Calculated properties

HSE06 hybrid DFT gives neutral C at an interstitial site in orthorhombic La2Rh3PtP4 (C222) (30-atom supercell) a DOS within ~0.4 eV of EF of 0.281 states/eV per atom. WC predicts that Mn substituting for Fe (next to 8 Fe) in Fe5Si3 (Im-3m) (5% Mn) has a DOS within ~0.4 eV of EF of 0.535 states/eV per atom, a spin polarization ratio near the Fermi energy of 39.88 %, a total magnetization of the cell of 14.58 Bohr magnetons and a largest atomic spin magnetic moment of 2.538 Bohr magnetons. r2SCAN meta-GGA gives orthorhombic Ir2NiCu2Al5 (Amm2) a DOS within ~0.4 eV of EF of 0.273 states/eV per atom. r2SCAN+rVV10 predicts that a neutral Pt vacancy (4-fold site) in Y2MnPt3Si4 (P-4m2) (30-atom cell) has a DOS within ~0.4 eV of EF of 0.389 states/eV per atom, a spin polarization ratio near the Fermi energy of 1.04 %, a total magnetization of the cell of 9.829 Bohr magnetons and a largest atomic spin magnetic moment of 3.394 Bohr magnetons.